First-principles data

Co2FeSi in #225, Sb-for-Si substitution (Sb_{Si}), 1 out of 8 by DFT (r2SCAN) => ΔE_sub 2.37 eV
Pb8Se5STe2 in F222 by HSEsol (remark: doubtful: it includes the strain energy of another functional's geometry) => ΔH_mix relative to Pb4Se3Te (Fmmm) and Pb4S3Te (Fmmm) 3.800 meV/atom
HfPtPd2 in P4/mmm, Cu substituting for Pd, 6.25% Cu by hybrid DFT (HSE06) => density of states within about 0.4 eV of the Fermi energy 0.394 states/eV per atom
Ag8Al in #139 by MACE-MPA-0 (machine-learned potential) => elastic stiffness c44 40.51 GPa, highest Gamma-point phonon wavenumber of the calculated cell 167.4 cm⁻¹, VRH Poisson's ratio 0.364, polycrystalline longitudinal sound velocity 3.513 km s⁻¹, S-wave velocity of the polycrystalline material 1.626 km s⁻¹, Debye temperature derived from elastic moduli 209.3 K
AgAuIn4 in #97 by DFT (r2SCAN) => mean atomic volume 22.3 A^3/atom
LaIr3Zn2 in #191, neutral interstitial Zn (Zn_{i}), 36-atom supercell by N12 => density of states within about 0.4 eV of the Fermi energy 0.748 states/eV per atom
Sn2Si9C in #156, Co-for-Si substitution (Co_{Si}) (site 6 of 9), 1 out of 27 by DFT-PBEsol => ΔE_sub 1.29 eV
Ta5VSi2 in #115 by PET-OMat-S (machine-learned potential) => B0 189 GPa
Fe15Co in Pm-3m by r2SCAN+rVV10 => density of states within about 0.4 eV of the Fermi energy 0.705 states/eV per atom, spin polarisation in the vicinity of the Fermi level -60.19 %, highest spin magnetic moment among all atomic sites 2.807 μB
Y3Au2Al3 in #157, Pd-for-Au substitution (Pd_{Au}), 1 out of 6 by DFT-PBEsol => ΔE_sub -0.13 eV
(001)-oriented HfNbSn surface in #139, 22.7 Å thick film by rev-vdW-DF2 (remark: doubtful: it includes the strain energy of another functional's geometry) => γ_surf 1.30 J/m2
(111)-oriented Sc2CrH6 surface in #225, 11.2 Å thick film by PET-OMat-S+D3(BJ) (machine-learned potential) => γ_surf 1.37 J/m2